Q: What does DFT (r2SCAN) give for K2LuInO4 (P2/m)?
A: The mean electron effective mass is 0.35 m_e.

Q: What does DFT (LDA) give for ZnHgCdMg2Te5 (Cm)?
A: The mean electron effective mass is 0.09 m_e.

Q: What does hybrid DFT (HSE06) give for Li2KCsTe2 (P4mm)?
A: The mean electron effective mass is 0.27 m_e.

Q: What does DFT (r2SCAN) give for Rb2Cs2OAt2 (I4/mmm)?
A: The mean electron effective mass is 0.31 m_e.

Task: estimate the DFT (PBEsol) result for InSc5N6 (Pmmm) (remark: doubtful).
Answer: mean electron effective mass 0.24 m_e

Q: What does DFT (r2SCAN) give for Ga2Fr2P2O (C2/m)?
A: The mean electron effective mass is 0.30 m_e.

Task: estimate the TASK result for ScAgS2 (I-42d).
Answer: mean electron effective mass 1.12 m_e

Q: What does DFT (PBEsol) give for In5P4Sb (I-4)?
A: The mean electron effective mass is 0.03 m_e.

Task: estimate the r2SCAN+D3(BJ)-ATM result for Cs2SeF2BrCl3 (Fmm2).
Answer: mean electron effective mass 0.77 m_e

Q: What does DFT (r2SCAN) give for Ca6Te2Se3 (C2/m) (remark: doubtful)?
A: The mean electron effective mass is 0.63 m_e.

Q: What does DFT (LDA) give for Ga2AlAsS3 (Cm)?
A: The mean electron effective mass is 0.16 m_e.

Q: What does MS1 give for CdCs2S2 (Ibam)?
A: The mean electron effective mass is 0.33 m_e.

Task: estimate the hybrid DFT (HSE06) result for Hg3CdZn2O6 (P1).
Answer: mean electron effective mass 0.08 m_e

Q: What does LAK give for Al4P3As (R3m)?
A: The mean electron effective mass is 0.35 m_e.

Task: estimate the DFT (LDA) result for Ga2InP2As (I-4m2).
Answer: mean electron effective mass 0.05 m_e

Task: estimate the r2SCAN+D3(BJ)-ATM result for ScLa2SbTe6 (Cm).
Answer: mean electron effective mass 0.72 m_e

Task: estimate the DFT (r2SCAN) result for HgCd2MgTe4 (Pm).
Answer: mean electron effective mass 0.09 m_e

Task: estimate the DFT (r2SCAN) result for CuK4RbSb2 (R-3m).
Answer: mean electron effective mass 0.22 m_e

Task: estimate the mBEEF result for ZnHgMg2TeSe3 (Pmm2).
Answer: mean electron effective mass 0.16 m_e

Task: estimate the DFT (r2SCAN) result for CdPb5Se3Te3 (P3m1).
Answer: mean electron effective mass 0.19 m_e

Q: What does r2SCAN+rVV10 give for Ca2BaI6 (R-3m)?
A: The mean electron effective mass is 0.89 m_e.

Task: estimate the BLYP result for trilithium niobate (Li3NbO4) (Imm2).
Answer: mean electron effective mass 0.70 m_e

Q: What does rev-vdW-DF2 give for AlGaBaS4 (P4/nbm)?
A: The mean electron effective mass is 0.38 m_e.

Task: estimate the DFT (r2SCAN) result for Mg3Ge2CN6 (C2/m).
Answer: mean electron effective mass 0.48 m_e